Simulation summary

## VMoSe₄ (space group P6̄m2, no. 187), lattice fixed to that of TaMoSe₄
DFT (LDA) results
net magnetic moment μ: 0.14 Bohr magnetons per atom

## Sc₂Se₂Te, 2D slab
DFT-PBEsol results
remark: doubtful
VBM depth below vacuum: 5.38 eV

## In2GaAs3 (space group P3m1)
DFT (r2SCAN) results
remark: doubtful: the gap is so narrow that the bands may be crossed or inverted
computed energy band gap: 0.04 eV

## VNBr, sheet, on the lattice of NbNBr
DFT-PBEsol results
net magnetic moment μ: 0.33 Bohr magnetons per atom